First-principles data

1. adsorbate-free Rh(111) surface, ordered monolayer of the thiol C11H24S (R-SH → RS* + ½ H2, R = undecyl), coverage 5.36 molecules nm⁻², 1 per surface cell: rev-vdW-DF2 (remark: not checked against measurements) reaction energy per molecule (from the uncoated surface and the gas, negative if favourable) -2.67 eV, reaction energy per area (from the uncoated surface and the gas, negative if favourable) -14.3 eV/nm², work function of the uncoated surface 5.46 eV
2. bare Al(111), ordered monolayer of the carboxylic acid C7H6O2 (R-COOH → RCOO* + ½ H2, R = phenyl), 4.15 molecules per nm², 2 per cell: r2SCAN+rVV10 on rev-vdW-DF2 geometries (remark: not checked against measurements; a thicker slab binds a little more weakly) reaction energy per molecule (from the uncoated surface and the gas, negative if favourable) -2.16 eV
3. clean AlN(10$\bar{1}$0) surface, ordered monolayer of the sulfonic acid C4H10O3S (R-SO3H → RSO3* + H*, R = butyl, H* on a surface anion), coverage 3.24 molecules nm⁻², 1 per surface cell: rev-vdW-DF2 (remark: not checked against measurements) reaction energy per molecule (from the uncoated surface and the gas, negative if favourable) -5.24 eV, reaction energy per area (from the uncoated surface and the gas, negative if favourable) -17.0 eV/nm²
4. H-terminated (111) face of diamond, one H on every top C atom, ordered monolayer of the alkene C6H12 (C-H* + R-CH=CH2 → C-CH2CH2R*, R = butyl), coverage 5.21 molecules nm⁻², 2 per surface cell: r2SCAN+rVV10 on rev-vdW-DF2 geometries (remark: not checked against measurements) reaction energy per molecule (from the uncoated surface and the gas, negative if favourable) -0.70 eV
5. adsorbate-free Ni(111) surface, ordered monolayer of the carboxylic acid C13H10O2 (R-COOH → RCOO* + ½ H2, R = biphenyl-4-yl), coverage 3.85 molecules nm⁻², 2 per surface cell: r2SCAN+rVV10 on rev-vdW-DF2 geometries (remark: not checked against measurements) reaction energy per molecule (from the uncoated surface and the gas, negative if favourable) -1.87 eV, work function of the uncoated surface 5.04 eV
6. pristine (110) surface of rutile GeO$_2$, ordered monolayer of the amine C10H6F17N (R-NH2 → RNH2*, R = 1H,1H,2H,2H-perfluorodecyl), coverage 2.8 molecules nm⁻², 1 per surface cell: optB88-vdW on rev-vdW-DF2 geometries (remark: not checked against measurements; sensitive to the slab's thickness) reaction energy per molecule (from the uncoated surface and the gas, negative if favourable) -3.01 eV
7. (0001)-oriented β-Si$_3$N$_4$ functionalized with OH (6.0 nm⁻²) and NH (6.0 nm⁻²), ordered monolayer of the aminosilane C15H36N2Si (O-H* + R-SiMe2(NMe2) → O-SiMe2R* + HNMe2, R = 11-aminoundecyl), coverage 2 molecules nm⁻², 1 per surface cell: optB88-vdW on rev-vdW-DF2 geometries (remark: not checked against measurements; the uncoated surface has a lower, rebuilt form) reaction energy per molecule (from the uncoated surface and the gas, negative if favourable) -2.14 eV
8. clean anatase TiO$_2$(101) surface, ordered monolayer of C6H6O (R-OH → RO* + H*, R = phenyl, H* on a surface anion), coverage 5.17 molecules nm⁻², 2 per surface cell: BEEF-vdW on rev-vdW-DF2 geometries (remark: not checked against measurements) reaction energy per molecule (from the uncoated surface and the gas, negative if favourable) -0.64 eV
9. adsorbate-free Pt(111) surface, ordered monolayer of the sulfonic acid C6H6O3S (R-SO3H → RSO3* + ½ H2, R = phenyl), coverage 4.28 molecules nm⁻², 2 per surface cell: BEEF-vdW on rev-vdW-DF2 geometries (remark: not checked against measurements; includes a rearrangement of the surface) reaction energy per molecule (from the uncoated surface and the gas, negative if favourable) -0.24 eV
10. adsorbate-free Ag(111) surface, ordered monolayer of the thiol C12H23F3S (R-SH → RS* + ½ H2, R = 12,12,12-trifluorododecyl), coverage 4.63 molecules nm⁻², 1 per surface cell: rev-vdW-DF2 (remark: not checked against measurements; without the metal adatoms that real thiolates bind) reaction energy per molecule (from the uncoated surface and the gas, negative if favourable) -1.69 eV, reaction energy per area (from the uncoated surface and the gas, negative if favourable) -7.8 eV/nm²
11. adsorbate-free Au(111) surface, ordered monolayer of the sulfonic acid C18H38O3S (R-SO3H → RSO3* + ½ H2, R = octadecyl), coverage 4.58 molecules nm⁻², 1 per surface cell: BEEF-vdW on rev-vdW-DF2 geometries (remark: not checked against measurements; without the herringbone reconstruction) reaction energy per molecule (from the uncoated surface and the gas, negative if favourable) -0.90 eV, work function of the uncoated surface 5.33 eV
12. adsorbate-free Ir(111) surface, ordered monolayer of the carboxylic acid C12H24O3 (R-COOH → RCOO* + ½ H2, R = 11-hydroxyundecyl), coverage 5.24 molecules nm⁻², 1 per surface cell: BEEF-vdW on rev-vdW-DF2 geometries (remark: not checked against measurements; a thicker slab probably binds a little more strongly) reaction energy per molecule (from the uncoated surface and the gas, negative if favourable) -0.98 eV